Compound	Symmetry	System	Functional	Remark	Result
4H-SiC	-	Ni(C), 4H, C k site, +2 charge state, off-center Ni, resembling a vacancy–interstitial pair	PBEsol	from a small supercell, whose images affect the defect strongly	minimum nickel–carbon separation within the combined coordination environment of Ni and its starting site 2.10 Å; stretching constant k(Ni–C) for the nearest C among atoms neighboring Ni or its starting site 4.5 eV/Å²; d(Ni–C) for the 2nd–3rd closest C neighboring Ni or its starting site 2.12 Å; k_stretch(Ni–C) for the 2nd–3rd nearest C neighbouring Ni or its starting site 3.9 eV/Å²; length of each of the 2 shortest Ni–Si contacts, counting neighbors of Ni and of its unrelaxed position 2.13 Å; spring constant for stretching between nickel and each of the 2 closest silicon atoms adjacent to it or to its initial position 10.3 eV/Å²
H2O2-mediated oxidation of the SiGe model compound Si(GeH3)F2–H at the Si–H bond in water	-	3 additional explicit water molecules, 1 M etchant, stepwise oxidation	ωB97M-V/SMD//B3LYP-D4	this method missed its lab check	electronic complexation energy (reactant complex minus separated reactants) -27.0 kJ/mol; electronic energy of TS1 (Si–O bond formation and H transfer) relative to the separated reactants -11.1 kJ/mol; ΔE_elec of the intermediate (adduct) vs. separated reactants -22.0 kJ/mol; ΔE_elec of the product complex vs. separated reactants -495.3 kJ/mol
1.5 HF/nm² adsorbed on hydroxylated monoclinic ZrO2(-111) with an initial bridging-OH coverage of 4.5 nm⁻²	-	cell area 1.33 nm²	r2SCAN+rVV10	a rebuilt layer, which a real surface needn't reach	number of back bonds broken in the simulation cell 2
amorphous HfO2 with 6.7 OH/nm²	-	reaction [C2H5S]* + Hf(NMe2)4 → NMe2* + [C2H5S]Hf(NMe2)3 (Hf(NMe2)4 = tetrakis(dimethylamido)hafnium) at a full inhibitor layer of ethanethiol (bound by EtSH + OH* → C2H5S* + H2O; 3.3 per nm²), less one molecule per cell,, 1.19 nm² slab cell, gas phase at 10 Pa	transition-state theory on r2SCAN+rVV10	not checked against measurements; an unconfirmed saddle; one patch of a glass that a learned potential made; with estimated vibrations	log10 of the forward prefactor in s⁻¹ at 250 °C, with the adsorbed state as the initial state 7.5; decadic logarithm of the rate coefficient in s⁻¹ for reaction out of the adsorbed state at 250 °C -0.2
Si(100)-(2×1), with one Cl on each dimer atom	-	etch step (*Si)2(*SiCl)Si• + BCl3(g) → (*Si)2(*SiCl)SiCl + BCl2(g) (the dangling bond taking Cl from BCl3), 1.18 nm² cell	RPBE//r2SCAN+rVV10	not checked against measurements	pre-reaction adsorption energy, negative for a bound state 0.14 eV; overall reaction energy, separated reactants to separated products 1.09 eV; reaction energy to the adsorbed products, referenced to the separated reactants, excluding desorption 1.20 eV; desorption energy of the volatile product -0.12 eV
the gas-phase dissociative ionization e⁻ + Hf(MeCp)2Me → Hf(MeCp)2 + CH3⁺ + 2 e⁻	-	-	ωB97M-V//ωB97X-D3(BJ)	not checked against measurements; a ground state's spin is unsure	thermochemical onset at 0 K 13.10 eV
clean NiSi(010) (Pnma setting, b the shortest axis)	-	Cl atom (bonded to Si, and to Ni of the surface; one of 2 alike) of intact adsorbed SiH2Cl2, surface coverage 0.89 nm⁻²	RPBE ΔSCF on r2SCAN+rVV10 geometries	not checked against measurements; the thin slab distorts; the surface is metastable, as it has a lower form; at best metastable, as a reacted form is lower	Cl 2p3/2 binding energy shift relative to Cl bonded to Si in gas-phase SiH2Cl2 (work function of the adsorbate-free surface added) -3.25 eV
dissociative attachment process e + GaCl2Br → Cl⁻ + GaClBr in the gas phase	-	-	PBE0-D3(BJ)//ωB97X-D3(BJ)	not checked against measurements	thermochemical onset at 0 K 0.49 eV
Si-doped Σ5 (310)[001] symmetric tilt grain boundary in bcc Mo	-	sitting substitutionally on Mo positions, solute excess counted as 6.37 solute atoms per nm²	r2SCAN	the solute changed the boundary's structure	shortest Si–Mo interatomic distance 2.47 Å; Bader partial charge on the Si solute -0.60 e; expansion normal to the boundary relative to the clean boundary -0.39 Å
glassy In2O3	-	O atom (bonded to 3 In; 3.47 Å from the defect) at interstitial H (charge -1; as a hydroxyl; nearest metals In at 2.6 Å, In at 2.7 Å, In at 2.7 Å, In at 2.8 Å and In at 2.9 Å)	r2SCAN	not checked against measurements; a learned potential made the glass; it may ionize in a larger cell; metals trap two of the electrons, and in HSE06 such forms are almost never as stable as charge +1; without the cell's charged background, about 0.2 eV higher per unit of positive charge; with the core hole its sign may differ	initial-state O 1s core-level binding energy shift relative to the O average in the defect-free film -0.69 eV; initial-state O 1s core-level binding energy shift relative to the same atom in the defect-free structure 0.07 eV
third transition state in the aqueous cleavage of the Si-Si bond of Si(OH)3-SiH3 (a cluster model of silicon) by OH⁻ with N(CH3)4⁺	-	3 further explicit waters, etchant at 1 mol/L, its parts already together, associative path; at this point: H transfer	B3LYP-D4/C-PCM	-	distance between the central Si and the leaving Si 4.136 Å; magnitude of the imaginary wavenumber 1020 cm⁻¹
a free-standing (100) film of 8 cation layers cut from rock salt (Fm-3m) MgO	-	2×2 cell, with 5 H2O taken up on each face per 35 Å² cell	r2SCAN+rVV10	not checked against measurements	mean d(M–O_5c) at the surface 2.06 Å; mean net Bader charge of surface O coordinated to 5 metal atoms -1.65 e; mean Bader charge on OH at the surface with no bonds to cations -0.72 e; avg. M–OH bond length (surface OH, bound to 5 cations) 2.20 Å; mean Bader charge of surface μ_5-OH -0.88 e; mean d(M–H2O) for surface H2O bonded to 1 cation 2.17 Å
clean Si(001)-2×1, strained by −1.5% in its plane	-	reaction P (second layer) + Si (top layer) → P (top layer) + Si (second layer) (direct exchange between the top two layers; the two bonded atoms swap places directly, with no adatom or vacancy to help), 2.29 nm² cell	HSE06-D3(BJ)//r2SCAN+rVV10	not checked against measurements; a higher saddle may lie on the way; its electronic state is in doubt	activation barrier 1.45 eV; barrier for the reverse reaction 2.17 eV; E_a,overall (largest energy increase from any state to a later one) 1.45 eV
polar Pca2₁ phase of ZrO2 with 6.25 cat.% Al and compensating vacancies on 1.56% of O sites	-	(111) epitaxial film, biaxial strain of +2%, alloy modelled by one Zr30Al2O63 SQS, spatially uniform switching by oxygen transit through the metal planes, via Pbcm	LDA	not checked against measurements; the polar phase is strongly distorted	polarisation switching barrier 152.9 meV per formula unit; ΔE between final and initial polarization states, E_final − E_initial, with dopants kept on their original sites 13.4 meV per formula unit; half the switched polarization along c 80.1 μC/cm²
gas-phase dissociative electron attachment e⁻ + BEtCl → BCl + C2H5⁻	-	-	PBE0-D3(BJ)//ωB97X-D3(BJ)	not checked against measurements	thermochemical onset at 0 K 3.25 eV
fluorite-type CoSi2	-	Sb(Co)	RPBE	not checked against measurements	trace of the relaxation volume tensor 22.0 Å3; formation energy sensitivity to equibiaxial tensile strain in the (001) plane, ∂E_form/∂ε -176 meV/%; strain derivative of the defect formation energy under uniaxial tension along [100] -54 meV/%
Ti3Ni4	R-3	r2SCAN structure	r2SCAN + Boltzmann transport with a constant relaxation time	this method missed its lab check on Hall coefficients for a constant mean free path	ordinary Hall coefficient R_0 at 295 K in a weak field parallel to a (negative for electron-like carriers) 2.08 ×10⁻¹⁰ m³/C; ordinary Hall resistivity per unit field ρ_H/B at 295 K for weak B along c (negative for electron-like conduction) 1.25 ×10⁻¹⁰ m³/C; direction-averaged ordinary low-field Hall coefficient R_H at 295 K (negative for electrons) 1.80 ×10⁻¹⁰ m³/C
non-crystalline InGaZnO4 formed by cooling at 3 kelvin per picosecond	-	O atom (bonded to 2 In, 1 Ga and 1 Zn; 3.01 Å from the defect) at an O vacancy holding two H (charge 0; as two H on metals; the missing O was bonded to 2 In and 1 Ga; nearest metals Ga at 1.9 Å, In at 2.0 Å, In at 2.5 Å, Zn at 3.1 Å and Ga at 3.4 Å)	LAK on r2SCAN geometries	such values missed their lab check; a learned potential made the glass	¹⁷O C_Q 2.89 MHz
peracetic acid (PAA) oxidation of the Si–Si bond of the Si model cluster SiH2(OH)–SiH2OH in aqueous solution	-	3 additional explicit water molecules, 1 M etchant, stepwise oxidation	PBE0-D3(BJ)/SMD//B3LYP-D4	this method missed its lab check	G(reactant complex) − G(separated reactants) at 25 °C 13.9 kJ/mol; Gibbs activation energy ΔG‡ of TS1 measured from the separate reactants (2 H transfers with formation of the Si-O bond, 25 °C) 56.3 kJ/mol; free energy of the adduct intermediate relative to the isolated reactants at 25 °C 54.5 kJ/mol; Gibbs free energy of TS2 (Si–O bond formation, Si–Si and O–O bond cleavage) relative to the separated reactants at 25 °C 60.7 kJ/mol; G(product complex) − G(separated reactants) at 25 °C -542.9 kJ/mol
bare TiN(100) surface	-	reaction [CH3O]* + Ru(PhEt)(Et-chd) → [CH3O]Ru(PhEt)* + Et-chd (Ru(PhEt)(Et-chd) = (1-ethyl-1,4-cyclohexadiene)(ethylbenzene)ruthenium) at a full inhibitor layer of trimethoxy(propyl)silane (bound by Si(nPr)(OMe)3 → SiC5H13O2* + CH3O*; 1.7 per nm²), supercell area of 1.78 nm²	rev-vdW-DF2//r2SCAN+rVV10	not checked against measurements; a spectator ligand has slipped on or left its metal	ΔE, separated reactants → adsorbed products 0.20 eV
Al(CH3)3 on Al-terminated RuAl(100)	-	-	rev-vdW-DF2	this method missed its lab check on binding energies	adsorption Gibbs free energy ΔG_ads(T, p) at T = 200 °C and p = 10 Pa, harmonic approximation -0.02 eV; adsorption Gibbs free energy ΔG_ads(T, p) at T = 300 °C and p = 10 Pa, harmonic approximation 0.27 eV; adsorption Gibbs free energy ΔG_ads(T, p) at T = 400 °C and p = 10 Pa, harmonic approximation 0.56 eV
Ru(0001) slab with an ordered (2×2) overlayer of O adatoms in threefold hcp positions (¼ monolayer)	-	C atom (bonded to H, 2 C and Pt; one of 2 alike) of intact adsorbed Pt(MeCp)Me3, surface coverage 0.99 nm⁻²	RPBE ΔSCF on r2SCAN+rVV10 geometries	its lab check passed, but had no case like this; partly dissociated, with a bond stretched by over 18%	binding energy of the C 1s photoemission line (zero at the Fermi level, calibrated using one measured line) 284.04 eV
O at the Σ9 (114)[1-10] symmetric tilt grain boundary in fcc Cu	-	one solute atom per 1.08 nm²	r2SCAN	not checked against measurements	bulk-to-free-surface segregation energy of an interstitial solute in Cu, solute left as cleaved (negative ⇒ segregation favoured) -2.01 eV
dissociation of aqueous [FeF(H2O)5]²⁺ into [FeF(OH)(H2O)4]⁺ and H⁺	-	-	ωB97M-V/C-PCM//B3LYP-D4 with no outer waters and a literature proton hydration energy	the same calculation in ωB97M-V/SMD missed its lab check	pK_a at 25 °C -8.9
amorphous multicomponent oxide with In, Ga and Zn cations in a mole ratio of 1:4:1	-	In atom (bonded to 4 O; to 5 O without the defect; 3.93 Å from the defect) at an O vacancy holding one H (charge -1; as H on metal; the missing O was bonded to 1 In and 2 Ga; nearest metals Ga at 1.7 Å, In at 1.8 Å, Ga at 2.3 Å, Ga at 3.2 Å and Ga at 3.3 Å)	LAK on r2SCAN geometries	such values missed their lab check, which had only other elements; a learned potential made the glass; metals trap two of the electrons, and in HSE06 such forms are almost never as stable as charge +1	C_Q(¹¹⁵In) 317 MHz
splitting of chemisorbed Al(CH3)2Cl into adsorbed Al(CH3)2 and a chlorine adatom on Al-terminated Al3Ti(110)	-	-	rev-vdW-DF2	this method missed its lab check; only an estimate, as no saddle converged; the top lies below the separated reactants or products	transition-state energy referenced to the vapour-phase reactant -1.10 eV
gaseous cyclo[CH(SiI3)CHCHCHCH]	-	-	PBE0-D3(BJ)	-	dipole moment (magnitude) 1.56 D; HOMO eigenvalue -6.82 eV; theoretical HOMO-LUMO gap 4.75 eV; zero-point energy (ZPE) 228.7 kJ/mol; molar entropy in the standard state at 298 K 461 J/(mol K)
amorphous multicomponent oxide with In, Ga and Zn cations in a mole ratio of 3:1:2	-	O atom (bonded to 3 In and 1 Zn at 2.12 to 2.29 Å), defect-free, melt-quenched sample 6	r2SCAN with semicore states	such values missed their lab check; a learned potential made the glass	¹⁷O C_Q 3.89 MHz
single Cu adatom on substrate-free graphene with a Stone-Wales defect	-	-	RPBE on r2SCAN+rVV10 geometries	not checked against measurements	ΔE‡ for passage through the sheet, relative to the landing site 4.72 eV
splitting of a free PbI2 molecule into neutral PbI and I fragments	-	-	r2SCAN-D4//ωB97X-D3(BJ)	not checked against measurements	0 K bond dissociation energy 2.35 eV
clean Si(001)-2×1, with its top layer of Ge	-	reaction Te (adatom) + Ge (top layer) → Te (top layer) + Ge (adatom) (incorporation of an adatom), simulation cell of area 2.36 nm²	r2SCAN+rVV10	includes a rearrangement of the surface; its k-points omit Γ, so the gap may be too wide	highest occupied level of the slab (with Te in the top layer, and the Ge atom that it displaced as an adatom nearby, relative to vacuum) -5.18 eV; lowest unoccupied level of the slab (with Te in the top layer, and the Ge atom that it displaced as an adatom nearby, relative to vacuum) -4.44 eV
adsorbed TiCl4 on clean InAs(110)	-	molecular adsorbate, areal density 0.64 nm⁻²	ωB97M-V//r2SCAN+rVV10	the same calculation in r2SCAN+rVV10 missed its lab check	adsorption energy, negative when adsorption is favourable -1.05 eV